First-principles data

interstitial Co in amorphous TiSi<sub>2</sub>O<sub>6</sub>, net charge +3, mean of per-cell minimum-energy sites; r2SCAN meta-GGA (remark: a learned potential made the glass); net atomic charge of Co from Bader analysis: 1.67 e; net spin moment: 4 Bohr magnetons